Computed values

O vacancy with 2 La in place of 2 Hf beside it near the interface of amorphous HfO2 on monolayer WS2, 1.1 Å into the a-HfO$_{2}$ from interface 1
functional: TASK
remark: one site in one model; shallow levels aren't counted; a nearby site is lower; a lower state of another sort isn't counted
lowest-energy charge state throughout the monolayer WS$_{2}$ gap: 0.00 e